DFT results

free-standing (1̄01) slab of monoclinic (P21/c) ZrO₂ with 3 cation layers, bare surfaces by r2SCAN+rVV10 (remark: not checked against measurements; the film left that phase as it relaxed, and what it became depends on the search; the k-mesh can miss a band edge) → ionisation energy (mean of both faces) 7.12 eV, electron affinity (mean of both faces) 2.94 eV, calculated band gap (counting any surface states) 4.2 eV